Computed values

Within r²SCAN, Zr2CN (space group R-3m) is found to have a reflection dip wavelength λ_dip of 530 nm and a reflectance at the dip of 16 %.

YRh4ZnIn2 (space group P4/mmm) was studied in r²SCAN, where its worst-axis ρ0λ equals 28.8 ×10⁻¹⁶ Ω m².

Within HSE06, LaCo2PaO6 (space group R-3) is found to have a computed bandgap of 4.04 eV.

Tl2SnI4 (space group Cmmm) was studied in r2SCAN+rVV10, where its average Tl Bader charge equals 0.59 e, its average Sn Bader charge equals 0.99 e and its average I Bader charge equals -0.54 e.

Within r2SCAN+U+rVV10, Fr2VI5 (space group Fmm2) is found to have a formation energy from the elements of -1.13 eV per atom.

Sr2Pd6SnB (space group R-3m) was studied in r²SCAN, where its ⟨V_Bader⟩(Sr) equals 18.8 Å^3, its ⟨V_Bader⟩(Pd) equals 21.4 Å^3, its ⟨V_Bader⟩(Sn) equals 22.9 Å^3 and its ⟨V_Bader⟩(B) equals 6.5 Å^3.

Ti (space group P63/mmc) was studied in r²SCAN, where its Ti 3d projected DOS at the Fermi level (states/eV per Ti atom) equals 1.10.

Within r²SCAN, Sc4AuGeC (space group Cmcm) is found to have an avg. Im ε_inter for λ from 800 to 2500 nm of 19.

Ba2PtNpO6 (space group C2/m) was studied in r²SCAN, where its hole effective mass along the c axis equals 0.99 m_0, its hole mass along the b-axis equals 1.3 m_0 and its effective mass of holes normal to the (100) plane equals 42 m_0.

Within r²SCAN, LaRhZn (space group Pnma) is found to have a volume-specific absorption cross-section σ_abs/V of a small sphere in H₂O (400–700 nm) of 13 μm²/μm³ and a volume-specific absorption cross-section σ_abs/V of a small sphere in H₂O (700–1350 nm) of 5.7 μm²/μm³.

Rb2LiErCl6 (space group Fm-3m) was studied in r2SCAN+rVV10, where its main component Vzz of the EFG tensor at Rb equals 0.00 ×10²¹ V/m², its main component Vzz of the EFG tensor at Li equals 0.00 ×10²¹ V/m², its main component Vzz of the EFG tensor at Er equals 0.00 ×10²¹ V/m², its main component Vzz of the EFG tensor at Cl equals 3.73 ×10²¹ V/m², its EFG asymmetry (Cl) equals 0.00 and its magnitude of e²qQ/h at the Cl site equals 7.37 MHz.

K3VO2S2 (space group P21/c) was studied in r²SCAN, where its B0 equals 22 GPa.

Within r²SCAN, ScIn2 (space group Cmmm) is found to have a ħω_p (intraband, unscreened) of 4.28 eV, a lowest unscreened intraband plasma energy over electric-field directions of 3.62 eV, a first (lowest) plasmon energy of 12.47 eV, a negative of the ratio of the real to the imaginary part of the permittivity at 633 nm of 0.22, a solar absorptance of an opaque sample of 38 % and a VLT (10 nm film) of 18 %.

ordered CaZnGe0.5Si0.5 (space group P-6m2) was studied in r²SCAN, where its zinc 3d occupation number per atom equals 10, its centre of gravity of the occupied Zn 3d states with respect to the Fermi energy equals -7.95 eV, its germanium 4s occupation number per atom equals 1.7, its centre of gravity of the occupied Ge 4s states with respect to the Fermi energy equals -8.89 eV, its germanium 4p occupation number per atom equals 4.3 and its centre of gravity of the occupied Ge 4p states with respect to the Fermi energy equals -2.53 eV.

Within HSE06, Ba3V2Se3S4 (space group P63) is found to have a computed minimum direct energy gap of 1.75 eV.

Cs2CaAg2(SCN)6·2H2O (space group P2_1/c) was studied in r2SCAN+rVV10, where its sulfur 3p occupation number per atom equals 4.3 and its occupied S 3p band center relative to the valence band maximum equals -2.78 eV.

CaHfCl6 (space group P-31c) was studied in r2SCAN+rVV10, where its computed min. direct gap (incl. SOC) equals 4.64 eV.

DyAgGe (space group P-62m) was studied in r²SCAN, where its ε′(633 nm) equals 8.7 and its dielectric loss factor ε″ at 633 nm wavelength equals 18.

Within r2SCAN shifted to the HSE06 gap, LiMgPdF6 (space group P4_2nm) is found to have a refractive index in the long-wavelength limit of 1.63, a high-frequency dielectric constant of 2.65, a real refractive index (589 nm) of 1.66, a zero-frequency electronic birefringence Δn(0) of 0.041, a double refraction for 589 nm light of 0.049 and an E_onset (direct absorption, α = 1/μm) of 4.03 eV.

Hf5Co4 (space group C2/m) was studied in r²SCAN, where its interband contribution to ε2 at 0.5 eV equals 85, its interband contribution to ε2 at 0.75 eV equals 51, its interband contribution to ε2 at 1 eV equals 39, its interband contribution to ε2 at 1.25 eV equals 36, its interband contribution to ε2 at 1.5 eV equals 32 and its interband contribution to ε2 at 2 eV equals 26.

ZFO (space group R3m) was studied in r2SCAN+U, where its zinc 3d occupation number per atom equals 9.9, its occupied Zn 3d band center relative to the valence band maximum equals -4.59 eV, its iron 3d occupation number per atom equals 5.7, its occupied Fe 3d band center relative to the valence band maximum equals -5.98 eV, its oxygen 2p occupation number per atom equals 5.2 and its occupied O 2p band center relative to the valence band maximum equals -3.25 eV.

Within r2SCAN+U, MgV4O8 (space group C2) is found to have a B0 of 132 GPa.

ordered LaIn0.8Ga0.2 (space group P4/mmm) was studied in r²SCAN, where its worst-axis ρ0λ equals 44.8 ×10⁻¹⁶ Ω m².

CsCuPuCl6 (space group C2) was studied in r2SCAN+rVV10, where its average volume per atom equals 32.5 Å^3/atom.

Within r²SCAN, Sc4CAs (space group C2/c) is found to have a scandium 3d occupation number per atom of 1.8, a centre of gravity of the occupied Sc 3d states with respect to the Fermi energy of -1.83 eV, a carbon 2p occupation number per atom of 3.5, a centre of gravity of the occupied C 2p states with respect to the Fermi energy of -2.62 eV, an arsenic 4s occupation number per atom of 1.6 and a centre of gravity of the occupied As 4s states with respect to the Fermi energy of -11.57 eV.

Within r2SCAN+U, CsCoRhF6 (space group Imma) is found to have an effective mass of holes in the a direction of 8.2 m_0, a hole mass along the b-axis of 18 m_0 and a hole effective mass along the c axis of 22 m_0.

Within r²SCAN, SrY3Mg4 (space group P4/mmm) is found to have a Drude plasma energy ħΩ_p of 3.06 eV, a vF,rms of 3.42 ×10⁵ m/s, a λ × ρ0 of 20.0 ×10⁻¹⁶ Ω m², a smallest intraband plasma frequency of 2.94 eV, a plasma frequency along the direction where it is highest of 3.29 eV and a product of resistivity and electron mean free path along the most favourable axis of 17.7 ×10⁻¹⁶ Ω m².

Ca2HfWO6 (space group P2_1/c) was studied in r2SCAN+U, where its me* (2° from c*) equals 1.7 m_0, its electron effective mass at 2° from the a axis equals 10 m_0 and its me* along b equals 19 m_0.

TiCo5Ga4 (space group P4/mmm) was studied in r²SCAN, where its largest magnetic moment from the spin density integrated over an atomic sphere equals 0.99 μ_B.

Within r²SCAN, Sr2RhSn8 (space group P4/mmm) is found to have a reflectivity (450 nm) of 66 %, a reflectivity (550 nm) of 72 %, a reflectivity (633 nm) of 73 % and a reflectivity (650 nm) of 73 %.

Ba4CaB3N6 (space group Im-3m) was studied in r²SCAN, where its formation energy from the elements equals -1.16 eV per atom.

Within r2SCAN shifted to the HSE06 gap, silicon (space group C2/m) is found to have a computed energy difference ΔE (absorption onset minus band gap) of 0.84 eV, an E_onset (direct absorption, α = 10/μm) of 2.88 eV, a direct absorption coefficient at 589 nm of 2.4 per μm and a theoretical maximum power conversion efficiency of a 0.5 μm thick solar cell from direct absorption of 12.3 %.